## MgCd2Se2S [No. 36]
r2SCAN+rVV10 results
electrons' least distance to the next band, among the states near their edge: 1.22 eV
electron mass in the lightest direction: 0.18 mₑ
electron mass in the heaviest direction: 0.19 mₑ
distance from the electrons' edge to the other spin's: 0.00 eV
electrons' distance to the next band at their edge: 1.31 eV
holes' least distance to the next band, among the states near their edge: 0.00 eV

## AlN
r2SCAN+rVV10 results
electrons' least distance to the next band, among the states near their edge: 2.57 eV
electron mass in the lightest direction: 0.31 mₑ
electron mass in the heaviest direction: 0.32 mₑ
distance from the electrons' edge to the other spin's: 0.00 eV
electrons' distance to the next band at their edge: 2.65 eV
holes' least distance to the next band, among the states near their edge: 0.13 eV

## ScInS3 [No. 141]
r2SCAN+rVV10 results
electrons' least distance to the next band, among the states near their edge: 0.00 eV
electron mass in the lightest direction: 0.46 mₑ
electron mass in the heaviest direction: 8.14 mₑ
distance from the electrons' edge to the other spin's: 0.00 eV
electrons' distance to the next band at their edge: 0.05 eV
holes' least distance to the next band, among the states near their edge: 0.00 eV

## perovskite CaCrO3
r2SCAN+U+rVV10 results
electrons' least distance to the next band, among the states near their edge: 0.00 eV
electron mass in the lightest direction: 7.71 mₑ
electron mass in the heaviest direction: 15.27 mₑ
distance from the electrons' edge to the other spin's: 0.00 eV
electrons' distance to the next band at their edge: 0.18 eV
holes' least distance to the next band, among the states near their edge: 0.00 eV

## RbYZnS3 [No. 63]
r2SCAN+rVV10 results
electrons' least distance to the next band, among the states near their edge: 0.27 eV
electron mass in the lightest direction: 0.33 mₑ
electron mass in the heaviest direction: 1.56 mₑ
distance from the electrons' edge to the other spin's: 0.00 eV
electrons' distance to the next band at their edge: 0.51 eV
holes' least distance to the next band, among the states near their edge: 0.00 eV

## Ga2TeS2 [No. 109]
r2SCAN+rVV10 results
electrons' least distance to the next band, among the states near their edge: 0.81 eV
electron mass in the lightest direction: 0.42 mₑ
electron mass in the heaviest direction: 0.45 mₑ
distance from the electrons' edge to the other spin's: 0.00 eV
electrons' distance to the next band at their edge: 1.00 eV
holes' least distance to the next band, among the states near their edge: 0.00 eV

## GeSeS [No. 14]
r2SCAN+rVV10 results
electrons' least distance to the next band, among the states near their edge: 0.00 eV
electron mass in the lightest direction: 0.56 mₑ
electron mass in the heaviest direction: 1.02 mₑ
distance from the electrons' edge to the other spin's: 0.00 eV
electrons' distance to the next band at their edge: 0.15 eV
holes' least distance to the next band, among the states near their edge: 0.00 eV

## TlCrO3 [Pnma]
r2SCAN+U+rVV10 results
electrons' least distance to the next band, among the states near their edge: 1.80 eV
electron mass in the lightest direction: 0.35 mₑ
electron mass in the heaviest direction: 0.39 mₑ
distance from the electrons' edge to the other spin's: 0.00 eV
electrons' distance to the next band at their edge: 1.91 eV
holes' least distance to the next band, among the states near their edge: 0.04 eV